DFT results

r2SCAN gives hexagonal CeGa3Pd2 [P6/mmm] a density of 8.67 g cm⁻³. r2SCAN gives monoclinic Ba4Ir3O12Y [C2/m] a density of 7.98 g cm⁻³. r2SCAN predicts that Ba2Au4ZnSn3 [P-4m2] has a density of 9.70 g cm⁻³. r2SCAN predicts that cubic AlGaGe [F-43m] has a density of 4.73 g cm⁻³. r2SCAN+U predicts that monoclinic CMn4O13Sr5 [Pm] has a density of 4.96 g cm⁻³. r2SCAN predicts that tetragonal La8Pd5Rh [I-4] has a density of 7.54 g cm⁻³. r2SCAN gives Sc5Mg4Rh [P4/mmm] a density of 3.22 g cm⁻³. r2SCAN+U gives CuCoIrO6 [P31c] a density of 7.73 g cm⁻³ and a SOC-corrected formation energy of -0.813 eV atom⁻¹. r2SCAN predicts that Heusler Pt2ScSn (remark: elastically unstable) has a density of 13 g cm⁻³. r2SCAN predicts that trigonal In7Mg12Sr2 [P-3] (remark: elastically unstable) has a density of 3.88 g cm⁻³. r2SCAN gives La4RhAg [F-43m] (remark: elastically unstable) a density of 7.18 g cm⁻³. r2SCAN predicts that rhombohedral Ba8O24Re2W3 [R-3m] has a density of 7.34 g cm⁻³.